tungsten rhenium aluminum boride (WReAl2B2) (Amm2); r2SCAN meta-GGA; incompressibility 251 GPa
Ac3SiS2 (Pmma); r2SCAN meta-GGA; incompressibility 64 GPa